Computed values

r2SCAN+rVV10 gives Pt(MeCp)Me3 adsorbed on bare amorphous InGaZnO4 (coverage 0.86 per nm², intact) (remark: one small patch, and a learned potential made the glass) a closest bonding distance of adsorbate C to surface Zn of 2.25 Å, a largest change in Pt–C bond distance upon adsorption of 0.057 Å and a largest change in d(C–C) from the free to the adsorbed molecule of 0.026 Å.

harmonic transition-state theory on optB88-vdW//rev-vdW-DF2 predicts that dissociation of adsorbed Ta(CH₃)Cl₂ into Ta(CH₃)Cl* and Cl* on Si-terminated TaSi₂(101̄2) (remark: the same calculation in rev-vdW-DF2 missed its lab check on barriers; the surface itself rearranges) has a base-10 logarithm of the forward reaction rate constant in s⁻¹ at 200 °C of 7.9, a base-10 logarithm of the forward reaction rate constant in s⁻¹ at 300 °C of 8.8 and a base-10 logarithm of the forward reaction rate constant in s⁻¹ at 400 °C of 9.4.